At the PBEsol level, Nb-site Ru impurity at the screw dislocation (b = 1/2⟨111⟩) in Nb [Im-3m] (slip vector 1/2⟨111⟩, line sense along ⟨111⟩, one defect per 8.5 Å of dislocation length) shows a dNN(Ru) in the bulk of 2.78 Å and a Lowdin charge of Ru, bulk of 0.14 e.